Calculated properties

orthorhombic Lu$_{2}$CoAl$_{8}$ (space group Cmmm), point defect Ti$_{\mathrm{Lu}}$, 1 out of 6 by PBEsol => ΔE$_{sub}$ 0.30 eV